We ran SevenNet-0 (machine-learned potential) on delafossite AgCoO2 (space group R-3m) (remark: without LO-TO splitting) and found that its highest Γ-point phonon frequency is 471 cm⁻¹.

We ran DFT (PBEsol) on zirconium titanate (space group #65) and found that its directionally averaged hole effective mass (harmonic mean) is 1.994 m_e.